Computed values

| Compound | Space group | Case | Functional | Remark | Surface energy [J/m²] |
|---|---|---|---|---|---|
| SnGe4SeTe4(11-20) surface | #160 | t_film = 4.2 Å | PET-OMAD-S (machine-learned potential) | - | 0.27 |
| half-Heusler ScNiSb | F-43m | (110) surface, 6.4 Å film | r2SCAN meta-GGA | - | 1.52 |
| orthorhombic perovskite SrZrO3(100) surface | #62 | t_film = 8.7 Å | PET-MAD-S 1.6 (machine-learned potential) | - | 1.38 |
| Nb2VCN2(001) surface | #139 | t_film = 20.0 Å | r2SCAN meta-GGA | doubtful | 0.61 |
| MgZnO2 (magnesium zinc oxide) | #156 | (11-20) facet, t_film = 9.9 Å | SevenNet-l3i5 (machine-learned potential) | - | 1.10 |
| Cd3SSeTe(010) surface | #8 | t_film = 6.5 Å | AM05 | - | 0.32 |
| ScAlO3 (scandium aluminum oxide) | #148 | (11-20) facet, t_film = 10.0 Å | rigid-ion Morse (force field) | - | 2.07 |
| wurtzite GaSb(10-10) surface | #186 | t_film = 11.2 Å | PET-OMat-S (machine-learned potential) | - | 0.38 |
| L10 FePt | P4/mmm | (110) surface, 11.4 Å film | DFT (PBEsol) | - | 2.52 |
| HfTa2Si6 (hafnium tantalum silicide) | #21 | (001) facet, t_film = 19.9 Å | DFT-LDA | doubtful: it includes the strain energy of another functional's geometry | 2.78 |
| pilsenite (Bi4Te3) | #166 | (11-20) facet, t_film = 8.9 Å | PBE+D3(BJ) | doubtful: it includes the strain energy of another functional's geometry | 0.59 |
| marcasite-type CuSe2(100) surface | - | t_film = 5.0 Å | DFT (PBEsol) | - | 0.53 |